DFT results

At the DFT (r2SCAN) level, PtCu₂Be₈Zn (space group R3m) shows a volume per atom of 9.3 Å³/atom.